a-In2O3, one He atom, at one cell's bottleneck, in a ring of 5 In and 5 O atoms, centred 1.41 Å from the nearest atom of the undisturbed glass, closest contact He to O 2.04 Å
functional: rev-vdW-DF2 on r²SCAN+rVV10 geometries
remark: not checked against measurements; a learned potential made the glass; bonds of the glass change
overall permeation barrier along the optimal minimum-energy path (MEP) through the glass, referenced to the isolated gas species: 1.92 eV
overall diffusion barrier along the optimal minimum-energy path (MEP) through the glass, referenced to the lowest-energy site: 1.40 eV